First-principles data

* C in-diffusion at Si-terminated TaSi$_{2}$(10$\bar{1}$2), C coverage 1.0 atoms/nm², from the most stable surface site to the most stable subsurface site up to 2.15 Å deep: BEEF-vdW on rescaled rev-vdW-DF2 geometries (remark: not checked against measurements) overall activation barrier E$_{a}$ (not ZPE-corrected) 1.00 eV
* Si–N bond cleavage by aqueous OH⁻ in the silicon nitride cluster model Si(NH$_{2}$)(OH)$_{2}$-NHSiH$_{3}$, plus 3 explicit H2O, etchant conc. 1 M, proceeding associatively: PBE0-D3(BJ)/SMD//B3LYP-D4 (remark: this method missed its lab check; in ωB97M-V/SMD it lies below a neighboring minimum, so is no barrier from that side) ΔG(isolated reactants → H-transfer TS4) at 25 °C 37.2 kJ mol⁻¹, Gibbs energy of the fifth transition state relative to the separated reactants (Si-N breaks and H transfer, 25 °C) 41.8 kJ/mol
* TiO$_{2}$ (rutile, 12 f.u.) with Sc-for-Ti substitution (×3) and interstitial Sc (×1), relaxed to zero stress, lowest-energy configuration sampled, SG P1: r2SCAN+rVV10 (remark: not checked against measurements; the rutile cell can't hold a distortion that may lower it) effective coordination number of Sc 5.9, maximum O displacement from the ideal position 0.29 Å
* gaseous HfCl2, name: hafnium dichloride: ωB97M-V//ωB97X-D3(BJ) Hf 6s contribution to the hole orbital after ionisation without geometry relaxation 58 %, Hf 5d contribution to the hole orbital after ionisation without geometry relaxation 37 %, hole-orbital weight outside the occupied free-atom shells (vertical ionization) 4 %, √⟨r²⟩ of the orbital emptied upon vertical ionization 1.7 Å
* Ir(111), with a quarter layer of O in fcc hollows (2×2), surface Ir atom (bonded to 9 Ir, and to O of the adsorbate; 1.2 Å below the adsorbate-free surface's top heavy atom; one of 2 alike) beside reacted EtCOOH (split into C3H5O (on Ir and O) and OH (on Ir)), coverage 0.98 per nm²: r2SCAN+rVV10 (remark: other products may be lower) minimum bond distance r$_{min}$(Ir–Ir) 2.68 Å, max. Ir-Ir bond distance 2.75 Å, surface–adsorbate Ir–O bond length 1.97 Å
* amorphous phase of Ta$_{2}$O$_{5}$, one H2O molecule, at the migration bottleneck of one glass model, inside a ring with 5 Ta and 5 O members, centred 1.7 Å from the nearest atom before gas insertion, tightest contact 1.77 Å from guest H to host O: r2SCAN+rVV10 (remark: not checked against measurements; a learned potential made the glass; for the intact gas, which may also react with the glass; a lower path may be missing) permeation activation energy E$_{P}$ (maximum along the most favorable pathway through the glass, measured from the free gas) 0.99 eV, percolation barrier for diffusion through the glass, measured from the deepest site 2.22 eV, permeation-barrier zero-point correction ΔE$_{ZPE}$ 0.13 eV
* interstitial H in non-crystalline In-Ga oxide of metal ratio In:Ga = 1:2, simulation cell of 180 atoms, sample ID 5: HISS (remark: a learned potential made the glass; the activation energy is too high, to judge by measurements) macroscopic migration barrier, highest saddle on the easiest long-range path minus deepest-site energy, q = +1 1.49 eV
* germanium on the indium site with added hydrogen near the interface of a-HfO$_{2}$ on a-In$_{2}$O$_{3}$, d$_{int}$ = 3.1 Å (in a-In$_{2}$O$_{3}$, from interface #1): HSE06 (remark: one site in one model; the glass itself may hold the carrier; this method missed its lab check) +4/+2 CTL referenced to the VBM of amorphous In$_{2}$O$_{3}$ 1.44 eV
* shorted capacitor of wurtzite Al0.67Sc0.33N (0001) on Ti-ended TiN(111) and under Ru(0001), 8 cation planes thick, ordered alloy with zigzag chains of the rarer cation, rock-salt TiN and hcp Ru strained to fit the film, abrupt single-domain model, polarized toward the top interface: TASK on r2SCAN+rVV10 geometries (remark: not checked against measurements; the bottom electrode is strained by up to 5.6%) E$_{⊥}$ in the film (normal to the film plane, negative if opposing P) 6.2 MV/cm
* polar orthorhombic (Pca21) ZrO2 with Lu on 6.25% of the cation sites and compensating vacancies on 1.56% of the O sites, (111) film at +2% biaxial strain, one quasi-random Zr30Lu2O63 cell, single domain, axis 1 the long one and 3 along the polarization as counted from fluorite: LDA (remark: not checked against measurements) second-order elastic constant C44 73 GPa, second-order elastic constant C55 60 GPa, second-order elastic constant C66 96 GPa
* aqueous cleavage of the Si-F bond of Si(OSiH3)2(OH)-F (a cluster model of fluorinated SiO2) by OH⁻, plus 3 explicit H2O, etchant conc. 1 M, proceeding associatively: r2SCAN-D4/SMD//B3LYP-D4 (remark: this method missed its lab check) Gibbs free energy of the reactant complex relative to the separated reactants at 25 °C -30.4 kJ mol⁻¹, ΔG‡(TS1) relative to separated reactants (Si–O formation + 2 H transfers, 25 °C) 26.6 kJ mol⁻¹, Gibbs energy of the addition intermediate at 25 °C measured from the isolated reactants -23.2 kJ mol⁻¹, ΔG‡(TS2) with respect to the separated reactants for Si–F bond scission at 25 °C -16.2 kJ mol⁻¹, ΔG of the product complex vs. separated reactants (25 °C) -38.9 kJ mol⁻¹
* diamond (C), pair made of a substitutional oxygen dopant and a substitutional oxygen dopant, charge -2, atom: C with 3 C at 1.45 to 1.47 Å, 2.2 Å from the defect: HSE06 ΔSCF on r2SCAN geometries (remark: such values missed their lab check) C 1s binding energy shift with respect to the pristine bulk -5.75 eV
* amorphous oxide with a metal composition of In:Ga:Zn = 1:3:2, Zn atom (bonded to 4 O; 2.55 Å from the defect) at interstitial H (charge +1; as a hydroxyl; nearest metals Zn at 2.4 Å, Zn at 2.5 Å, In at 2.6 Å, Ga at 2.6 Å and In at 2.7 Å): r2SCAN (remark: such values missed their lab check; a learned potential made the glass) QCC C_Q for Zn-67 -10.2 MHz, asymmetry η$_{Q}$ of the quadrupole coupling tensor 0.70
* diamond cubic Si, substitutional silver dopant, charge 0, spin 1/2, about Cs symmetry, nucleus: Si with 4 Si at 2.35 to 2.36 Å, 6.71 Å from the atom with the most spin, mean of 2 alike: PBEsol on HSE06 geometries (remark: not the lowest state that a search found; not HSE06's ground state; may be spin-contaminated; sensitive to the k-mesh) N↑ − N↓ in the atom's Voronoi cell 0.026 electrons
* one In atom on free-standing monolayer 1H-MoTe2 with one Mo vacancy: rev-vdW-DF2 on r2SCAN+rVV10 geometries (remark: not checked against measurements; assumes that the spin changes freely; leaving the opening costs more) penetration barrier through the sheet from the most stable site 1.34 eV
* (NH$_{2}$ + H)/AlN(10$\bar{1}$0) at full coverage (one NH$_{2}$ atop each surface Al, one H atop each surface N), band of the scissor of NH2 bonded to Al (2 modes per cell) at the reacting site after the step N-H* + Hf(NMe2)4 → N-Hf(NMe2)3* + HNMe2, 0.9 nm² per periodic cell: PBEsol (remark: not checked against measurements; the product may have lower forms; rough, from few k-points) total in-plane IR intensity per cell (both components added) 50 km/mol
* polar orthorhombic (Pca21) ZrO2, clamped to the polar phase's (001) plane at +2% biaxial strain, in its own lowest orientation: LDA (remark: not checked against measurements) energy relative to the polar o-phase (Pca2_1) film -9.6 meV per formula unit
* a-InGaZnO$_{4}$ (low density, 4.75 g/cc), O atom (bonded to 1 In and 2 Zn at 1.85 to 2.07 Å), melt-quench model no. 3, without defects: LAK on r2SCAN geometries (remark: such values missed their lab check; a learned potential made the glass) ¹⁷O QCC (C_Q) 4.51 MHz
* Al-doped monoclinic HfO$_{2}$ (P21/c) with Al on 6.25% of cation sites and charge-compensating vacancies on 1.56% of O sites, epitaxially strained to the (111) plane of the polar phase at -2% biaxial strain, in its own lowest-energy orientation, single Hf$_{30}$Al$_{2}$O$_{63}$ SQS: r2SCAN (remark: not checked against measurements; the monoclinic phase is strongly distorted) shortest edge length of the pseudo-cubic unit cell 5.016 Å, length of the middle pseudocubic axis 5.149 Å, longest pseudocubic lattice parameter 5.327 Å
* α-PbO2-type TiO2 with 1 Sc for Ti and 1 Sb for Ti in 8 formula units, lowest arrangement found, stress-free: HSE06 on r2SCAN+rVV10 geometries (remark: the same calculation in r2SCAN+rVV10 missed its lab check; these methods wrongly put other TiO2 phases below rutile; the α-PbO2-type cell's phonons weren't tested) energy relative to rutile -0.6 meV per formula unit
* Al$_{2}$O$_{3}$ on (0001)-oriented GaN, Al atom (bonded to 4 O at 1.73 to 1.81 Å; 1.8 Å from the defect's centre; 1.5 Å into the amorphous Al2O3 from the interface at the Ga face (0001) of GaN) at an O vacancy (charge +2; 2.7 Å into the amorphous Al2O3 from the interface at the Ga face (0001) of GaN) in a stack: r2SCAN ΔSCF on HSE06 geometries (remark: atoms' shifts narrowly missed their lab check; one small model of the interface; the glass has partly ordered; includes a wider rearrangement of the stack; atoms move off their sites; the frozen core made Al's shifts 12% off in test molecules) Al 2p core-level shift relative to the same atom in the defect-free structure 0.25 eV
* amorphous oxide with a metal composition of In:Ga:Zn = 1:3:6, Zn atom (bonded to 4 O; 3.79 Å from the defect) at an O vacancy holding one H (charge -1; as H on metal; the missing O was bonded to 1 In, 1 Ga and 2 Zn; nearest metals Ga at 1.9 Å, Zn at 2.0 Å, Zn at 2.3 Å, In at 2.9 Å and Zn at 3.5 Å): HSE06 on r2SCAN geometries (remark: such values missed their lab check; a learned potential made the glass; it may ionize in a larger cell; metals trap two of the electrons, and in HSE06 such forms are almost never as stable as charge +1; the sign means little, as η is near 1) QCC C_Q for Zn-67 -20.2 MHz
* Rh [Fm$\bar{3}$m, #225], sulfur interstitial, in equilibrium with H$_{2}$S and H$_{2}$ at 1 bar each, compound phases excluded: r2SCAN (remark: not checked against measurements) log10 of the equilibrium concentration of dissolved S in atoms per host atom at 100 °C -31.2, log10 of the equilibrium concentration of dissolved S in atoms per host atom at 400 °C -18.6, log10 of the equilibrium concentration of dissolved S in atoms per host atom at 800 °C -12.7
* interstitial H defect in the near-interface region of an amorphous HfO$_{2}$/monolayer WSe$_{2}$ stack, 0.3 Å into the monolayer WSe2 from interface 1, bonded to 1 O at charge +1, bonded to 1 Hf at charge -1: TASK (remark: one site in one model; shallow levels aren't counted; its depth differs with its charge) thermodynamically stable charge state for a Fermi energy at the VBM of single-layer WSe$_{2}$ 1 e, energetically favored charge state for a Fermi energy at the bottom of the conduction band of single-layer WSe$_{2}$ -1 e